Simulation summary

With DFT-PBEsol, we obtain for a Ti-on-Cu substitution in delafossite copper indium oxide [R3̄m, no. 166] (1/7 substitution) a ΔE_sub of -0.62 eV.
With DFT-PBEsol, we obtain for a P-on-Te substitution (site 4 of 5) in Ge₆STe₅ [P1, no. 1] (1/10 substitution) a ΔE_sub of 0.57 eV.
Calculations on a Cl-on-I substitution (2-fold site) in Cs₂CaI₄ [I4/mmm, no. 139] (1/20 substitution) with DFT-PBEsol yield a ΔE_sub of -0.71 eV.
Calculations on a Te-on-Br substitution in Cs₂SnBr₂Cl₄ [I4/mmm, no. 139] (1/8 substitution) with DFT-r2SCAN yield a ΔE_sub of 2.76 eV.
Calculations on Sc substituting for Sn in Ca2SnO4 [Pbam] (1 in 4) with r²SCAN+D3(BJ) yield a ΔE_sub of -2.36 eV.
Calculations on an Au-on-Ni substitution in MgNiSi [P4/nmm, no. 129] (1/8 substitution) with DFT-PBEsol yield a ΔE_sub of 0.99 eV.
Calculations on an In-on-Pb substitution in PbClBr [Pnma, no. 62] (1/8 substitution) with DFT-PBEsol yield a ΔE_sub of 1.27 eV.
Calculations on a Lu-on-Y substitution in Y₂Pt₉Sb [P4/mmm, no. 123] (1/4 substitution) with SevenNet-l3i5 (machine-learned potential) yield a ΔE_sub of -0.33 eV.
Calculations on a Cd-on-Mg substitution in MgMoRh₂ [P4/mmm, no. 123] (1/8 substitution) with DFT-r2SCAN yield a ΔE_sub of 0.57 eV.
Calculations on Sc substituting for Zr in Tl2PbZrSe4 [C2/c] (1 in 4) with DFT-r2SCAN yield a ΔE_sub of 0.15 eV.
Calculations on a Li-on-Cu substitution (site 2 of 2) in copper(II) tantalate [Immm, no. 71] (1/4 substitution) with DFT-HSE06 (remark: doubtful: it includes the strain energy of another functional's geometry) yield a ΔE_sub of -1.09 eV.
With BEEF-vdW, we obtain for a Co-on-As substitution in trisilver arsenate [P4̄3n, no. 218] (1/4 substitution) (remark: doubtful: it includes the strain energy of another functional's geometry) a ΔE_sub of 3.36 eV.
With DFT-PBEsol, we obtain for a S-on-F substitution (site 3 of 4) in TlInTiF₆ [Cm, no. 8] (1/24 substitution) a ΔE_sub of 4.06 eV.
With DFT-PBEsol, we obtain for Zn substituting for Tl in Tl2AlF5 [Cmcm] (1 in 8) a ΔE_sub of 1.94 eV.
With DFT-PBEsol, we obtain for Pd substituting for Ta in Ta2GaC MAX phase [P63/mmc] (1 in 16) a ΔE_sub of 2.24 eV.
With DFT (LDA), we obtain for a Si-on-Ga substitution (site 2 of 3) in La₂CuGa₄Al₃ [C222, no. 21] (1/12 substitution) (remark: doubtful: it includes the strain energy of another functional's geometry) a ΔE_sub of 0.55 eV.
Calculations on a Cd-on-Ga substitution (next to 1 Ga and 3 S) in InGa₃Se₃S [R3m, no. 160] (1/12 substitution) with r²SCAN+D3(BJ)-ATM+SOC (remark: doubtful: it includes the strain energy of another functional's geometry) yield a ΔE_sub of 0.88 eV.
Calculations on an Ir-on-Si substitution in CrB-type scandium monosilicide (1/14 substitution) with DFT-HSE06 (remark: doubtful: it includes the strain energy of another functional's geometry) yield a ΔE_sub of -0.01 eV.
With DFT-r2SCAN, we obtain for a Lu-on-La substitution (15-fold site) in La₃Cu [Pnma, no. 62] (1/24 substitution) a ΔE_sub of 0.05 eV.
With BEEF-vdW, we obtain for a Ga-on-Mg substitution in MgHg₂Te₃ [Imm2, no. 44] (1/5 substitution) (remark: doubtful: it includes the strain energy of another functional's geometry) a ΔE_sub of 1.28 eV.
With MACE-MPA-0 (machine-learned potential), we obtain for an As-on-S substitution (site 3 of 5) in MgZn₇S₅Se₃ [Cm, no. 8] (1/10 substitution) a ΔE_sub of 1.78 eV.
With r²SCAN+D3(BJ), we obtain for a Sn-on-Te substitution in 1T-titanium(IV) telluride [P3̄m1, no. 164] (1/18 substitution) a ΔE_sub of 1.91 eV.
Calculations on Zr substituting for Eu in EuCuOSe [P4/nmm] (1 in 8) with DFT-r2SCAN (remark: doubtful: it includes the strain energy of another functional's geometry) yield a ΔE_sub of -1.49 eV.
Calculations on a Ga-on-Au substitution (next to 2 In, 4 Mg and 3 Y) in Mg₂Y₃Au₃In [Cm, no. 8] (1/9 substitution) with DFT-r2SCAN yield a ΔE_sub of 0.69 eV.